WC run on ZrTa3C4 (space group Pmmm), Hf substituting for Zr, 1 in 4 (remark: doubtful: it includes the strain energy of another functional's geometry) finished: energy of substitution = -0.2 eV
r2SCAN meta-GGA run on RhSi2 (space group C2/m), Au substituting for Rh (site 2 of 2), 1 in 12 finished: energy of substitution = 2.1 eV